Computed values

SiHCl2 on Si-terminated C54 TiSi2(111) with preadsorbed C6H6 (1.7 nm⁻²), 1.82 nm² cell by rev-vdW-DF2 => d(Si_ads–Ti_surf), shortest 2.61 angstrom, shortest silicon-silicon bond from adsorbate to surface 2.85 angstrom, Cl-Si bond length of the adsorbed species 2.16 angstrom, Si-H bond length of the adsorbed species 1.50 angstrom